Calculated properties

* F2 Li1 Rb1 (space group C2/c), (001)-oriented surface, 11.6 Å thick: PBE ionization potential (IP) 5.7 eV
* S1 Se1 W1 (space group P3m1), freestanding sheet, 1L nanosheet: PBE+D3(BJ) (remark: doubtful) ionization potential (IP) 5.7 eV
* monoclinic zirconia (space group P21/c), (010)-oriented surface, 5.2 Å thick: PBE ionization potential (IP) 3.9 eV
* Ag2 Ba1 S4 Sn1 (space group I222), (010)-oriented surface, 3.6 Å thick: PBEsol ionization potential (IP) 5.9 eV
* magnesium germanium nitride (MgGeN2) (space group P3m1), (11-20)-oriented surface, 8.0 Å thick: HSE06 ionization potential (IP) 5.7 eV
* Al2 As1 P1 (space group R3m), (11-20)-oriented surface, 5.9 Å thick: revPBE ionization potential (IP) 5.4 eV
* Bi2 Sb2 Se3 Te3, freestanding sheet: PBE (remark: doubtful) ionization potential (IP) 5.6 eV
* 2H-SnS2 (space group P-3m1), sheet, 1 layer: r2SCAN ionization potential (IP) 7.2 eV; vs measured: SnS2 (P-3m1): ionisation energy = 6.44 eV (single crystal, 300 K, slight surface contamination, possible band bending, XPS)
* S4 Se2 Sn3 (space group P-1), freestanding sheet, 1L nanosheet: LDA ionization potential (IP) 6.7 eV
* baddeleyite-type hafnium oxide, (001)-oriented surface, 5.2 Å thick: LAK ionization potential (IP) 7.6 eV
* cadmium silicon phosphide (CdSiP2), (11-20) slab, ≈8-Å-thick layer, indices in the ordered crystal's lattice basis: AM05 ionization potential (IP) 5.0 eV
* Fe1 H6 Sr2 (space group Fm-3m), (111)-oriented surface, 17.2 Å thick: PBE (remark: doubtful) ionization potential (IP) 2.4 eV
* zincblende SnGe, (110)-oriented surface, 6.5 Å layer with hydrogen surface passivation: PBEsol ionization potential (IP) 4.6 eV
* Mo2 O11 Ta2 (space group R-3m), freestanding sheet, 2 ML: PBE ionization potential (IP) 8.7 eV
* InN (space group F-43m), (110) surface, 8.9 Å film: LDA ionization potential (IP) 5.6 eV
* hexagonal cadmium telluride, (10-10)-oriented surface, 16.2 Å thick: PBEsol ionization potential (IP) 5.3 eV; vs measured: CdTe (phase not stated): ionisation energy = 5.78 eV (p-type, quoted as hole affinity)